First-principles data

According to SevenNet-0 (machine-learned potential), monoclinic ordered Y3Sc0.5Al0.5N4 (space group C2/m) (-1% uniaxial strain along [001]) has an E(ε) − E(0) of 0.834 meV per atom and a uniaxial stress (tension positive) of -1.964 GPa.
According to r2SCAN, orthorhombic Bi2Ni2Ga2O9 (space group Pbam) has a highest spin moment of any atom of 0.950 μ_B.
According to PBE, tetragonal Rb3NbO8 (space group I-42m) (-1% biaxial strain in the (100) plane) (remark: doubtful) has a hole effective mass (harmonic mean over directions) of 4.535 m_0.
According to PBE, orthorhombic VNbO4 (space group Pmma) has a lowest zone-center optical phonon frequency (negative if imaginary) of 21.31 1/cm.